First-principles data

compound, system, theory, minimum adsorbate–surface Al–Ir distance [angstrom], d_min(Al_ads-Al_surf) [angstrom], minimum adsorbate–surface N–Al distance [angstrom], longest C-C bond length in the adsorbate [angstrom], length of the longest Al-O bond within the adsorbed species [angstrom], d(C–O) in the adsorbate [angstrom]
Al(N(CH3)2)(acac) adsorbed on Al/Ir-terminated IrAl(110), acac: acetylacetonate, rev-vdW-DF2, 2.41, 2.85, 2.07, 1.49, 1.84, 1.30